DFT results

## OsSeS (Pca21)
r2SCAN results
bulk modulus: 188 GPa

## KGdPdO3 (C2/m, #12)
r2SCAN results
bulk modulus: 86 GPa

## PbTaO3 (Fd-3m, #227)
PBE results
bulk modulus: 144 GPa

## Re2RuB2 (P63/mmc, #194)
r2SCAN results
bulk modulus: 354 GPa

## Lu2Pd2Pb (P4/mbm)
r2SCAN results
bulk modulus: 97 GPa

## CoNi3Zn2Al2 (P4/mmm)
r2SCAN results
bulk modulus: 177 GPa

## ThVS3 (Pnma, #62)
r2SCAN results
bulk modulus: 90 GPa

## Ba2AuSb (Fm-3m, #225)
r2SCAN+rVV10 results
bulk modulus: 37 GPa